Simulation summary

We ran DFT-r2SCAN on AgCaLaSe3 (P2_1/m, No. 11) and found that its mean distance from the Se site to its first shell of neighbours is 2.920 Å.
When C2NaSe2 (C2/m, No. 12) is calculated with DFT-PBEsol, the mean distance from the Se site to its first shell of neighbours is 1.807 Å.
We ran rVV10 on ClF3Pt2Se2 (P1, No. 1) (remark: doubtful) and found that its mean distance from the Se site to its first shell of neighbours is 1.932 Å.